cubic YSr₃O (Pm-3m) was studied in TM, where its volume equals 32 Å³ per atom.
GdRhH6 (R-3m) was studied in r²SCAN, where its magnetic moment equals 0.9 μB per atom.
Within HSE06, trigonal Al₃NiRu₂ (P-3m1) (+4.5% (0001) biaxial strain, out-of-plane dimension fixed) is found to have a density of states within about 0.2 eV of the Fermi level of 0.198 states/eV per atom, an energy relative to the unstrained cell of 72.13 meV/atom and a mean in-plane stress, positive in tension of 18.28 GPa.
cubic AlSrNaH₆ (F-43m) was studied in HSE06, where its bulk modulus equals 36 GPa.
Within r²SCAN, orthorhombic bismuth tungstate (Aea2) (at a pressure of 4 GPa) is found to have a change in volume of -4.788 %.
When BeSe (F-43m) is measured, the band gap is 4.3 eV (adamantine, 300 K). Within HSE06, zinc-blende beryllium selenide (F-43m) is found to have a theoretical band gap of 3.5 eV.
Within GGA-PBEsol, monoclinic Li₃K₂I₅ (C2/m) is found to have a transverse speed of sound in a polycrystal of 1.363 km/s and an elastic Debye temperature of 140.6 K.
Within BEEF-vdW, tetragonal AlTiC₂ (P4/mmm) is found to have a lowest optical phonon at the zone centre (negative if imaginary) of 212.0 cm⁻¹.
Within r²SCAN, SnSi3CGe3 (Pmm2) is found to have a volume of 20 Å³ per atom.
hexagonal VHfCS (P-6m2) was studied in HSE06, where its theoretical band gap equals 0.0 eV.
SrGaAlTeSe3 (Aem2) was studied in r²SCAN, where its formation energy equals -1.2 eV per atom.
Within PBEsol+SOC, trigonal Ir₆CoFe₂ (P-31m) ((0001) in-plane biaxial strain of +4.5%) is found to have a theoretical band gap of 0.0 eV.